Computed values

Formula, Symmetry, Method, Optical absorption per unit volume of a small spherical particle in water between 400 and 700 nm [μm²/μm³], Optical absorption per unit volume of a small spherical particle in water between 700 and 1350 nm [μm²/μm³]
Ni8GeP2, No. 71, r2SCAN, 20, 4.4
strontium iridium phosphide Sr2IrP, No. 11, r²SCAN+rVV10, 15, 5.6
BiY6As3P2, No. 12, r²SCAN+rVV10, 12, 4.5
Zr4GaN2S, No. 187, r2SCAN, 17, 5.6
calcium gallium germanide Ca3Ga4Ge2, No. 12, r2SCAN, 11, 6.0
scandium selenide ScSe5, No. 63, r²SCAN+rVV10, 22, 4.6
Sc5As4Te, No. 71, r2SCAN, 11, 5.2
Ag8Zn2Ga, C2/m, r2SCAN, 22, 1.2
Sc-Ir-Ag compound Sc4IrAg3, No. 166, r2SCAN, 23, 8.8
NiPd3Zn4, I4/mmm, r2SCAN, 25, 5.5
YHf3Zr2N6, C2/m, r2SCAN, 56, 2.0
D023 Pd3Mn, No. 139, r2SCAN, 15, 4.2
strontium silver phosphide SrAg4P2, No. 166, r2SCAN, 12, 1.6
La-Mg-Au-Ga compound LaMgAu2Ga, No. 119, r2SCAN, 23, 5.1
BiTiS2, P3m1, r²SCAN+rVV10, 20, 8.1
Hf4ZnP, I422, r2SCAN, 15, 5.8